First-principles data

With optB88-vdW//rev-vdW-DF2, we obtain for the reaction Ir(CH2CHCHCH2)(Cp)* → Ir(CH2CHCHCH2)* + (Cp)* on Ir(211) precovered with 5.5 H per nm² (1.82 nm² cell) (remark: the same calculation in rev-vdW-DF2 missed its lab check on clean surfaces' barriers; the barrier may be far too high, as the path may not begin at the reactant's lowest pose; DFT didn't follow the whole path) an E$_{TS}$ − E$_{IS}$, with the adsorbed reactant as initial state of 1.56 eV and a transition-state energy relative to the gas-phase reactant of -1.73 eV.

With HSE06, we obtain for B on Si's site with added H near the interface of Si3N4 on Si(001) (9.3 Å into the Si from interface 1) (remark: one site in one model; not checked against measurements) a binding energy of H relative to a free H atom (positive if bound), charge state -1 before and after binding of 1.15 eV, a binding energy relative to an isolated H atom with the Fermi level at the Si valence band maximum (positive = bound) of 2.44 eV, a H detachment energy to a free atom (electron chemical potential at Si midgap, positive if bound) of 1.88 eV and a binding energy E$_{b}$ with respect to a free H atom (E$_{F}$ at the Si CBM, E$_{b}$ > 0 if bound) of 1.31 eV.

With r2SCAN+rVV10//rev-vdW-DF2, we obtain for SiH$_{3}$N(C(CH$_{3}$)(NCH(CH$_{3}$)$_{2}$))(CH(CH$_{3}$)$_{2}$)* → SiH$_{2}$N(C(CH$_{3}$)(NCH(CH$_{3}$)$_{2}$))(CH(CH$_{3}$)$_{2}$)* + H* on Co(0001) (remark: the same calculation in rev-vdW-DF2 missed its lab check; a lower, chelated state may have been missed; the path may rise further; it probably has a faster way to split; only an estimate, as no saddle converged; further bonds break past the saddle) an E$_{TS}$ − E$_{IS}$, with the adsorbed reactant as initial state of 0.09 eV.

Calculations on the gas-phase silylation Mo(CH2CHCH2)Cp(CO)2 + SiH2Cl2 → Mo(SiHCl2)Cp(CO)2 + CH3CHCH2 with ωB97X-D3(BJ) (remark: an atom bridges the metal and another atom in the product) yield a reaction entropy change ΔS at 298 K and a pressure of 1 bar of 26.0 J/(mol K) and a change in zero-point energy on reaction of -3.0 kJ mol⁻¹.

Calculations on the gas-phase dissociative ionization e⁻ + CoCp(CO)(SMe2) → Co(CO)(SMe2) + Cp⁺ + 2 e⁻ with PBE0-D3(BJ)//ωB97X-D3(BJ) (remark: not checked against measurements; the double hybrid and the other functionals disagree; a ground state's spin is unsure) yield a minimum energy thermochemically required for the reaction at 0 K of 11.28 eV.

Calculations on interstitial H complexed with a La atom occupying a Hf lattice site (H$_\text{i}$–La$_\text{Hf}$) in ordered Hf$_{0.5}$Zr$_{0.5}$O$_{2}$ in Pc (polar orthorhombic phase, Hf and Zr in alternate (001) planes, charge -1, spin 1/2, about C1 symmetry) with HSE06 (remark: this charge is never the stable one) yield a spin population summed over all H atoms of 0.24 electrons, a spin population summed over all Hf atoms of 0.06 electrons, a spin population summed over all La atoms of 0.04 electrons, a spin population summed over all O atoms of 0.27 electrons and a spin population summed over all Zr atoms of 0.39 electrons.

With HSE06, we obtain for an O vacancy complexed with a Ca atom occupying a Hf lattice site (V$_\text{O}$–Ca$_\text{Hf}$) in m-hafnium oxide (in its lowest form at each charge) (remark: not checked against measurements) a defect relaxation volume for q = 0 of 5.3 Å3, a slope of the defect formation energy versus biaxial strain in the (001) plane (tensile positive) for charge state 0 of -95 meV/% and a dE_f/dε (uniaxial stress ∥ [100], tensile ε > 0, q = 0) of -38 meV/%.

With rev-vdW-DF2//r2SCAN+rVV10, we obtain for the reaction CH4(g) + H* → CH3* + H2(g) (exchange with a surface group; the two bonds swap partners) at a surface Si atom on H-covered 4H-SiC(11-20) (1.07 nm² cell) (remark: not checked against measurements) a ΔE$_{ads}$ of the pre-reaction complex (negative when bound) of -0.13 eV, a reaction energy from separated reactants to separated products of 0.27 eV, a reaction energy ΔE$_{r}$ before product desorption, referenced to the separated reactants of 0.21 eV and an energy of desorption of the volatile reaction product of 0.06 eV.

Calculations on an H atom (neighbours Zn at 1.71 Å (which has 3 O), Zn at 1.73 Å (4 O); nearest O at 2.89 and 2.97 Å) at an O vacancy holding one H (charge 0; as H on metal; the missing O was bonded to 2 In and 2 Zn; nearest metals Zn at 1.8 Å, Zn at 2.0 Å, Ga at 3.3 Å, In at 3.3 Å and In at 3.4 Å) in amorphous InGaZnO$_{4}$ with a low mass density of 5.24 g cm⁻³ with HSE06 on r2SCAN geometries (remark: not checked against measurements; a learned potential made the glass; it may ionize in a larger cell; this form is never the stable one in HSE06) yield an A$_{iso}$(¹H) of 11.4 MHz, a ¹H A-tensor principal value (smallest by absolute value) of 10.0 MHz, a principal hyperfine parameter A$_{ii}$ of ¹H (second largest in magnitude) of 10.5 MHz and a ¹H A-tensor principal value (largest by absolute value) of 13.7 MHz.

Calculations on a single Co adatom at a close-packed step of Ta(110) with transition-state theory on RPBE with PBEsol's prefactor (remark: the same calculation in r2SCAN+rVV10 missed its lab check on barriers; functionals disagree on its spin) yield a hopping rate per path for step descent at 25 °C of 6.3e-09 s⁻¹, a hopping rate per path for step descent at 100 °C of 8.8e-05 s⁻¹, a hopping rate per path for step descent at 250 °C of 4.7 s⁻¹ and a hopping rate per path for step descent at 400 °C of 1900 s⁻¹.

With r2SCAN+rVV10, we obtain for the reaction Si2H6(g) → SiH3* + SiH3* (dissociative adsorption; SiH3 goes to the N rest atom and SiH3 to the Al adatom) at an adatom and the nearest rest atom (bare Al and bare N) on clean AlN(000$\bar{1}$)-(2×2) surface with Al adatoms (1.00 nm² cell) (remark: not checked against measurements) a ΔE$_{rxn}$ from the separated reactants to the product of -3.22 eV.

With HSE06 on r2SCAN+rVV10 geometries, we obtain for the anatase polymorph of TiO$_{2}$ with 1 O-site vacancy and substitution of 2 Ti by In per 16 formula units (lowest arrangement found, stress-free) (remark: the same calculation in r2SCAN+rVV10 missed its lab check; the rutile cell can't hold a distortion that may lower it; these methods wrongly put other TiO2 phases below rutile) a total-energy difference (this phase minus rutile) of -58.3 meV per formula unit.